Calculated properties

1. Ga5AlN5As in P3m1, neutral Al_i defect, 48 atoms/cell: DFT-PBEsol maximum host-atom displacement Δr_max 1.932 Å
2. W2MoReS8 in Imm2, neutral Mo_i defect, 24 atoms/cell: r²SCAN+rVV10 (remark: doubtful: the cells may differ in a second way, such as a distortion that only some of them made, so their differences needn't come from the stated change) maximum host-atom displacement Δr_max 1.025 Å
3. Cd4ZnSSe4 in R3m, neutral S_i defect, 30 atoms/cell: DFT (r2SCAN) maximum host-atom displacement Δr_max 1.440 Å
4. Ag3As2O8 in P-1, neutral Li_i defect, 26 atoms/cell: DFT (r2SCAN) maximum host-atom displacement Δr_max 0.731 Å